Simulation summary

Calculations on tetragonal K<sub>2</sub>MgH<sub>2</sub>F<sub>2</sub> (I4/mmm, tetragonal) with r2SCAN yield an electron density of states mass of 0.55 m_e, an effective density of conduction states at 300 K of 1e+19 per cm³, a distance to the next conduction band of 2.43 eV, a hole mass of 1.4 m_e, a hole density of states mass of 2.8 m_e and an effective density of valence states at 300 K of 1.1e+20 per cm³.